When the GaTi (001) surface in I4$_1$/amd, No. 141 (4.8 Å thick layer) is calculated with CHGNet 0.3.0 (machine-learned potential), the E$_{surf}$ is 1.19 J/m2.
We ran r²SCAN on the point defect V$_{Co}$[0] in Co$_2$FeS$_4$ in I4$_1$/amd, No. 141 (28 atoms per supercell) and found that its average nearest-neighbor outward relaxation at the defect site is 0.101 Å and its displacement d$_{max}$ of the most displaced host atom is 0.135 Å.
We ran HSE on the point defect Cl$_{F}$ (site 2 of 4) in Fe$_2$BaF$_8$ in C2, No. 5 (on 1 of 24 sublattice sites) and found that its calculated largest gap near E$_F$ is 3.917 eV, its calculated energy of the lowest unoccupied state relative to the highest occupied state is 3.917 eV, its total spin moment m$_s$ of the cell is 0.000 μB and its maximum spin magnetic moment on a single atom is 4.238 μB.
We ran BEEF-vdW on the point defect W$_{Zr}$ in ZrHf$_3$N$_2$ in P$\bar{3}$m1, No. 164 (on 1 of 6 sublattice sites) and found that its energy of substitution is 1.55 eV.
We ran BLYP on the LaSrO$_4$ (010) surface in Cm, No. 8 (6.1 Å thick layer) and found that its average DOS within approximately ±0.2 eV of the Fermi level is 1.273 states/eV per atom.
We ran GGA-PBEsol on FeRh2In in Fm-3m and found that its average DOS within approximately ±0.2 eV of the Fermi level is 1.094 states/eV per atom, its average Fermi velocity is 1.795 10⁵ m/s, its spin polarisation near the Fermi level is -83.15 % and its maximum spin magnetic moment on a single atom is 3.272 μB.
We ran GGA-PBEsol on the alpha-VSr$_2$O$_4$ (001) surface (6.3 Å thick layer) and found that its average DOS within approximately ±0.2 eV of the Fermi level is 0.402 states/eV per atom and its spin polarisation near the Fermi level is 85.04 %.
When the point defect Y$_{i}$[0] in In$_5$RuY in P4/mmm, No. 123 (28 atoms per supercell) is calculated with PBEsol+DMFT, the largest long-lived d-shell local moment in the paramagnetic state is 0.062 μB and the largest equal-time local magnetic moment of any d shell is 1.445 μB.